Calculated properties

Formula  Space group  System  Functional  Remark  Substitutional energy [eV]
Cd3SeTe3Zn  Pmm2  antimony dopant on a cadmium site (next to 1 Se and 3 Te), 1 in 12  HSE  doubtful: it includes the strain energy of another functional's geometry  2.76
strontium dialuminate  C2/c  calcium dopant on a strontium site, 1 in 4  GGA-PBEsol  -  0.13
double perovskite lanthanum zinc titanate  -  chlorine dopant on an oxygen site (site 3 of 3), 1 in 24  r2SCAN+rVV10  -  4.29
VW2  I4/mmm  manganese dopant on a vanadium site, 1 in 9  DFT-LDA  doubtful: it includes the strain energy of another functional's geometry  0.61
B3 zinc monoxide  -  cobalt dopant on a zinc site, 1 in 16  SCAN+rVV10  doubtful: it includes the strain energy of another functional's geometry  0.95
GeSi  Pmmn  bismuth dopant on a silicon site, 1 in 16  HSE  -  1.64
Ge2RuV5  P-4m2  iron dopant on a ruthenium site, 1 in 4  MACE-MPA-0 (machine-learned potential)  -  0.37
cadmium carbodiimide  R-3m  tin dopant on a cadmium site, 1 in 8  r²SCAN  -  1.23
Cu2CdGeTe4  I-42m  Zn substituting for Cu, 1 in 8  MACE-MPA-0 (machine-learned potential)  -  -0.48
Cd3Hg2Se5  Cm  silver dopant on a cadmium site (site 2 of 2), 1 in 9  AM05  doubtful: it includes the strain energy of another functional's geometry  1.52
Zr3GeO8  Fmm2  P substituting for O (3-fold site), 1 in 16  HSE  -  8.01
Ta5W3  P4/mmm  scandium dopant on a tantalum site (site 3 of 3), 1 in 20  MACE-MPA-0 (machine-learned potential)  -  1.20
CaMn2O6Sn  R3  cobalt dopant on a manganese site (site 2 of 2), 1 in 8  r²SCAN  doubtful: two programs disagree under PBEsol  1.90
Ba8PPd3  R-3m  arsenic dopant on a phosphorus site, 1 in 4  r²SCAN  -  -0.13
Rh3Sn  Pm-3m  antimony dopant on a tin site, 1 in 8  r²SCAN  -  -0.01
H2MnO7P2  C2/c  silicon dopant on a phosphorus site, 1 in 8  HSE  doubtful: it includes the strain energy of another functional's geometry  -0.18
AsCu3S4  P-43m  iridium dopant on a copper site, 1 in 12  r²SCAN  -  1.31
tricopper germanide  P63/mmc  silver dopant on a copper site, 1 in 18  r²SCAN  -  0.63
6R-tantalum disulphide  -  palladium dopant on a tantalum site (site 1 of 2), 1 in 8  SevenNet-0 (machine-learned potential)  doubtful: it includes the strain energy of another functional's geometry  2.14
In4Rh2Sc3  P-6  cadmium dopant on an indium site (12-fold site), 1 in 12  HSE  -  0.68
Au2Ga4Sc3  C2/m  silicon dopant on a gallium site (next to 1 Au and 2 Ga), 1 in 16  HSE  -  0.27
Si3Sn2  I-4m2  germanium dopant on a tin site (site 2 of 3), 1 in 12  GGA-PBEsol  -  -0.21
A15 AuNb3  -  indium dopant on a gold site, 1 in 8  SG4  -  0.44
titanium  P6/mmm  arsenic on a lattice site (11-fold site), 1 in 36  DFT-LDA  doubtful: it includes the strain energy of another functional's geometry  -1.56